{"compound": "C22H10Cl4N2", "space_group": "P-1, no. 2", "system": "under 2 GPa", "method": "r2SCAN+rVV10", "electron effective mass m* [m₀]": 1.48}
{"compound": "cubic lead hafnate", "space_group": "Pm-3m, no. 221", "method": "LDA (VWN)", "electron effective mass m* [m₀]": 0.26}
{"compound": "C6H12", "space_group": "P21/c", "system": "at 3 GPa", "method": "non-SCC DFTB+LJ (tight binding)", "remark": "doubtful", "electron effective mass m* [m₀]": 5.39}
{"compound": "cubic hafnium(IV) nitride", "space_group": "I-43d, no. 220", "system": "uniaxially strained by +2.4% along [111]", "method": "MGGAC", "electron effective mass m* [m₀]": 0.42}
{"compound": "YHfNO2", "space_group": "I212121, no. 24", "method": "TASK", "electron effective mass m* [m₀]": 0.60}
{"compound": "K3TeF", "space_group": "Pm-3m", "method": "WC", "electron effective mass m* [m₀]": 0.27}
{"compound": "CH4N2Se", "space_group": "Pmc21", "system": "+5.4% shear strain between [100] and [001]", "method": "EV93", "electron effective mass m* [m₀]": 2.62}
{"compound": "ZnIn4P4Se", "space_group": "R3m, no. 160", "system": "+2.4% (0001) biaxial strain", "method": "DFT (LDA)", "electron effective mass m* [m₀]": 0.03}
{"compound": "SbNO", "space_group": "I212121, no. 24", "method": "HLE17", "electron effective mass m* [m₀]": 0.71}
{"compound": "ordered MgSe0.125Te0.875", "space_group": "Fmm2, no. 42", "system": "-0.75% (100) biaxial strain", "method": "DFT-HSE06", "electron effective mass m* [m₀]": 0.20}
{"compound": "B5N3PAs", "space_group": "Imm2, no. 44", "method": "DFT-r2SCAN", "electron effective mass m* [m₀]": 0.34}
{"compound": "Pb7STe6", "space_group": "C2/m, no. 12", "system": "-0.5% (001) biaxial strain", "method": "DFT-r2SCAN", "remark": "doubtful", "electron effective mass m* [m₀]": 0.15}